Calculated properties

MgO (magnesia), Cr substitutional on Mg, charge q = 0, 2S = 4 by GGA-PBEsol (remark: sensitive to a small gap between the defect's levels) => smallest eigenvalue of the on-site force-constant matrix of Cr 11.7 eV/Å², intermediate principal on-site spring constant k_mid of chromium 13.4 eV/Å², on-site IFC of Cr (stiffest axis) 14.2 eV/Å²